Simulation summary

α-cristobalite SiO2(101) with 4.9 Si-H per nm², etch step (*O)3SiH + H2O(g) → (*O)3Si(OH) + H2(g) (H2O replacing H), simulation cell of 1.63 nm² / r²SCAN+rVV10 / highest occupied level of the slab (after the step, with any gaseous product gone, relative to vacuum): -8.06 eV / lowest unoccupied level of the slab (after the step, with any gaseous product gone, relative to vacuum): -0.76 eV / change in the cell's outward dipole (after the step, with any gaseous product gone, from the surface before the step): 0.04 e Å